Calculated properties

Calculations on a crystalline Zr3ScC4 gate electrode on a-Al2O3, with 2 interfacial O atoms per nm² with r2SCAN with HSE06 band edges (remark: a learned potential made the glass; doubtful) yield a p-SBH of 4.818 eV.
Calculations on a Cu3Hf gate electrode on a-Al2O3 with r2SCAN with HSE06 band edges (remark: a learned potential made the glass; doubtful) yield a p-SBH of 4.329 eV.
With r2SCAN with hybrid band edges, we obtain for amorphous Si0.8La0.2O1.63N0.18 on GaN (remark: a learned potential made the glass) a VBO (GaN − Si0.8La0.2O1.63N0.18) of 1.345 eV.
With r2SCAN with HSE06 band edges, we obtain for a crystalline V3YN4 gate electrode on a-ZrO2 (remark: a learned potential made the glass; doubtful) a p-SBH of 4.203 eV.
Calculations on the Bi2Se3 monolayer/ZrSiSe interface with r2SCAN+rVV10 with HSE06 band edges (remark: this method failed a lab check: a barrier's change between two contacts, against spectra) yield a p-SBH of 1.349 eV.
Calculations on a PbSb gate electrode on a-SiO2 with r2SCAN with HSE06 band edges (remark: a learned potential made the glass; doubtful) yield a p-SBH of 5.199 eV.
With r2SCAN with hybrid band edges, we obtain for a-P0.8Ta0.2O2.5/GaN (remark: a learned potential made the glass) a VBO (GaN − P0.8Ta0.2O2.5) of 0.861 eV.
With r2SCAN with hybrid band edges, we obtain for amorphous Ba0.7Sc0.3O1.15 on 4H-SiC (remark: a learned potential made the glass) a VBO (4H-SiC − Ba0.7Sc0.3O1.15) of 1.342 eV.
With r2SCAN with HSE06 band edges, we obtain for an Al3W gate electrode on a-HfSiO4 (remark: a learned potential made the glass; doubtful) a p-SBH of 4.905 eV.
With r2SCAN with HSE06 band edges, we obtain for a largely disordered AuHf gate electrode on a-Al2O3, with 7 interfacial O atoms per nm² (remark: a learned potential made the glass; doubtful) a p-SBH of 4.623 eV.
Calculations on a crystalline Mo gate electrode on a-ZrO2, with 7 interfacial O atoms per nm² with r2SCAN with HSE06 band edges (remark: a learned potential made the glass; doubtful) yield a p-SBH of 3.519 eV.
With r2SCAN with hybrid band edges, we obtain for amorphous Hf0.8Si0.2O1.22N0.52 on GaN (remark: a learned potential made the glass) a VBO (GaN − Hf0.8Si0.2O1.22N0.52) of 0.124 eV.
With r2SCAN+rVV10 with HSE06 band edges, we obtain for PbSe(111) contacted by Ni2Ge(101) (remark: this method failed a lab check: a barrier's change between two metals on one substrate) a p-SBH of 0.25 eV.
Calculations on a-Hf0.9Y0.1O1.95/GaN with r2SCAN with hybrid band edges (remark: a learned potential made the glass) yield a VBO (GaN − Hf0.9Y0.1O1.95) of 1.116 eV.
With r2SCAN with HSE06 band edges, we obtain for a largely disordered La3Os gate electrode on a-HfSiO4 (remark: a learned potential made the glass; doubtful) a p-SBH of 5.156 eV.
With r2SCAN with hybrid band edges, we obtain for a-Dy0.7Y0.3O1.5/GaN (remark: a learned potential made the glass; 4f levels left out) a VBO (GaN − Dy0.7Y0.3O1.5) of 1.145 eV.
Calculations on a Ni3Pt gate electrode on a-ZrO2 with r2SCAN with HSE06 band edges (remark: a learned potential made the glass; doubtful) yield a p-SBH of 3.352 eV.
With r2SCAN with HSE06 band edges, we obtain for a crystalline HfTiN2 gate electrode on a-Al2O3, with 7 interfacial O atoms per nm² (remark: a learned potential made the glass; doubtful) a p-SBH of 3.136 eV.
With r2SCAN with HSE06 band edges, we obtain for a crystalline Ru3W gate electrode on a-ZrO2, with 4.5 interfacial O atoms per nm² (remark: a learned potential made the glass; doubtful) a p-SBH of 3.482 eV.
Calculations on a-Al0.5Ho0.5O0.91N0.39/GaN with r2SCAN with hybrid band edges (remark: a learned potential made the glass; 4f levels left out) yield a VBO (GaN − Al0.5Ho0.5O0.91N0.39) of 0.067 eV.
With r2SCAN with HSE06 band edges, we obtain for largely disordered Ti3Ni on amorphous ZrO2 with 2 O/nm² between them (remark: a learned potential made the glass; doubtful) a p-SBH of 4.289 eV.
With r2SCAN with HSE06 band edges, we obtain for CaZr on amorphous SiO2 (remark: a learned potential made the glass; doubtful) a p-SBH of 6.092 eV.
With r2SCAN with HSE06 band edges, we obtain for crystalline W3ZrN4 on amorphous ZrO2 with 7 O/nm² between them (remark: a learned potential made the glass; doubtful) a p-SBH of 3.101 eV.
With r2SCAN with hybrid band edges, we obtain for amorphous Ta0.5Ti0.5O1.64N0.41 on GaN (remark: a learned potential made the glass) a VBO (GaN − Ta0.5Ti0.5O1.64N0.41) of 0.08 eV.
Calculations on Mo3Ir on amorphous ZrO2 with r2SCAN with HSE06 band edges (remark: a learned potential made the glass; doubtful) yield a p-SBH of 3.865 eV.
Calculations on a crystalline HfV gate electrode on a-HfSiO4, with 2 interfacial O atoms per nm² with r2SCAN with HSE06 band edges (remark: a learned potential made the glass; doubtful) yield a p-SBH of 4.726 eV.
With r2SCAN with HSE06 band edges, we obtain for a largely disordered Tc3Zr gate electrode on a-HfO2, with 7 interfacial O atoms per nm² (remark: a learned potential made the glass; doubtful) a p-SBH of 3.696 eV.
With r2SCAN with hybrid band edges, we obtain for amorphous Y0.7Ga0.3O0.91N0.39 on 4H-SiC (remark: a learned potential made the glass) a VBO (4H-SiC − Y0.7Ga0.3O0.91N0.39) of 0.95 eV.
Calculations on a FePd gate electrode on a-SiO2 with r2SCAN with HSE06 band edges (remark: a learned potential made the glass; doubtful) yield a p-SBH of 4.758 eV.
With r2SCAN with HSE06 band edges, we obtain for Sn3Be on amorphous SiO2 (remark: a learned potential made the glass; doubtful) a p-SBH of 5.255 eV.
With r2SCAN with HSE06 band edges, we obtain for crystalline Ti3WC4 on amorphous Al2O3 (remark: a learned potential made the glass; doubtful) a p-SBH of 4.149 eV.
Calculations on an OsY gate electrode on a-Al2O3 with r2SCAN with HSE06 band edges (remark: a learned potential made the glass; doubtful) yield a p-SBH of 5.023 eV.